P on Si's site with added H near the interface of nitrided SiO2 on the polar faces of 4H-SiC, 3.3 Å into the 4H-SiC from interface 1, the Si face, (0001), of 4H-SiC against nitrided SiO2 / HSE06 (remark: one site in one model; the passivant doesn't stay bonded at the defect; its depth differs with its charge) / integrated spin density in charge state +2 0.00 μ_B